Computed values

## tetragonal CaIn2Ga2 (space group I4/mmm)
HSE12 results
D(E) averaged from about 0.4 eV below to about 0.4 eV above E_F: 0.221 states/eV per atom

## hexagonal Mg2Ni3As (space group P63/mmc)
DFT (r2SCAN) results
D(E) averaged from about 0.4 eV below to about 0.4 eV above E_F: 0.483 states/eV per atom

## Pd6ZnIn5 (space group C2/m)
DFT-PBEsol results
D(E) averaged from about 0.4 eV below to about 0.4 eV above E_F: 0.353 states/eV per atom

## monoclinic HfPdSi (space group P21/m), In_Si (next to 4 Hf and 5 Pd), 1/12 substitution
DFT-PBEsol results
D(E) averaged from about 0.4 eV below to about 0.4 eV above E_F: 0.320 states/eV per atom

## tetragonal RhCu2Al3 (space group P4/mmm), Ge_Al (next to 6 Al, 4 Cu and 4 Rh), 1/12 substitution
hybrid DFT (HSE06) results
D(E) averaged from about 0.4 eV below to about 0.4 eV above E_F: 0.281 states/eV per atom

## tetragonal Ta4WRu3 (space group I4/mmm), V_W^0, 32-site supercell
hybrid DFT (HSE06) results
D(E) averaged from about 0.4 eV below to about 0.4 eV above E_F: 0.488 states/eV per atom

## tetragonal Ti2CrGa2 (space group P4/mbm)
DFT (r2SCAN) results
D(E) averaged from about 0.4 eV below to about 0.4 eV above E_F: 0.769 states/eV per atom
spin polarization ratio near the Fermi energy: -31.47 %
largest single-site spin moment (m_max): 3.307 Bohr magnetons

## hexagonal NbBC (space group P-6m2)
DFT (LDA) results
D(E) averaged from about 0.4 eV below to about 0.4 eV above E_F: 0.366 states/eV per atom

## rhombohedral Pd3AgSe6 (space group R3)
r2SCAN+D3(BJ)-ATM results
remark: doubtful
D(E) averaged from about 0.4 eV below to about 0.4 eV above E_F: 0.429 states/eV per atom

## tetragonal Fe4PtNi3 (space group P4/mmm)
DFT (r2SCAN) results
D(E) averaged from about 0.4 eV below to about 0.4 eV above E_F: 0.636 states/eV per atom
spin polarization ratio near the Fermi energy: -56.38 %
largest single-site spin moment (m_max): 3.040 Bohr magnetons

## tetragonal La2Pt3AgSi4 (space group P-4m2), V_Si^0 (site 2 of 3), 40-site supercell
r2SCAN+SOC results
D(E) averaged from about 0.4 eV below to about 0.4 eV above E_F: 0.452 states/eV per atom

## hexagonal GdAl3C3 (space group P63/mmc), V_Al^0 (3-fold site), 42-site supercell
DFT (r2SCAN) results
D(E) averaged from about 0.4 eV below to about 0.4 eV above E_F: 0.157 states/eV per atom
spin polarization ratio near the Fermi energy: 40.47 %
net spin magnetic moment per cell: 39.08 Bohr magnetons
largest single-site spin moment (m_max): 6.771 Bohr magnetons

## trigonal W2MoAl3N6 (space group P3m1), W_Mo^0, 48-site supercell
DFT-PBEsol results
remark: doubtful: the cells may differ in a second way, such as a distortion that only some of them made, so their differences needn't come from the stated change
D(E) averaged from about 0.4 eV below to about 0.4 eV above E_F: 0.325 states/eV per atom
net spin magnetic moment per cell: 0.000 Bohr magnetons
largest single-site spin moment (m_max): 0.000 Bohr magnetons

## A15 Nb3Te
LAK results
D(E) averaged from about 0.4 eV below to about 0.4 eV above E_F: 0.498 states/eV per atom

## rock-salt ZrC (space group Fm-3m), Zn substituting for Zr, 1 in 16
PBEsol+U results
D(E) averaged from about 0.4 eV below to about 0.4 eV above E_F: 0.253 states/eV per atom

## tetragonal Ca2MgPd3As4 (space group P-4m2), Pt_Pd (4-fold site), 1/12 substitution
optB88-vdW results
D(E) averaged from about 0.4 eV below to about 0.4 eV above E_F: 0.360 states/eV per atom